hexagonal Hf2Si (dihafnium silicide) [P-62m], (10-10) slab, film thickness 12.5 Å
functional: hybrid DFT (HSE06)
work function: 3.9 eV

HfAlC2 [P4/mmm], (110) surface, 9.0 Å film
functional: hybrid DFT (HSE06)
computed band gap: 0.0 eV

CrMn2Ni [Fm-3m]
functional: DFT-PBEsol
remark: doubtful
lattice constant a: 5.646 Å

orthorhombic Zr4Ni3PdBi4 [Fmm2]
functional: rev-vdW-DF2
formation energy: -0.4 eV per atom

RuCoCu2Al5 [Imm2], (010) surface, 18.5 Å film
functional: PET-OMat-S (machine-learned potential)
surface energy: 1.0 J/m²

rhombohedral IrAlF6 [R-3], V_Ir⁰ center, cell size N_atoms = 32
functional: DFT (LDA)
computed gap between filled and empty levels: 0.101 eV

trigonal ZrMo2SiC4 [P3m1]
functional: DFT (r2SCAN)
density of states within about 0.2 eV of the Fermi level: 0.321 states/eV per atom

monoclinic V2Mo5 [C2/m]
functional: PET-OMAD-S (machine-learned potential)
volume: 15 Å³ per atom

rhombohedral TaNbW2C3 [R3m], V_W⁰ center (3-fold site), cell size N_atoms = 28
functional: BEEF-vdW
density of states within about 0.4 eV of the Fermi level: 0.410 states/eV per atom

orthorhombic Fe4Co [Fmmm]
functional: DFT-PBEsol
density of states within about 0.2 eV of the Fermi level: 0.985 states/eV per atom
spin polarisation near the Fermi level: 10.52 %
largest spin moment on one atom: 2.424 μB

tetragonal Ti5GeSb2(101) [I4/mcm], film thickness 4.6 Å
functional: DFT (r2SCAN)
surface energy: 1.4 J/m²

Sc3GeS2 [P-3m1], (11-20) surface, 3.7 Å film
functional: MACE-MPA-0 (machine-learned potential)
surface energy: 1.0 J/m²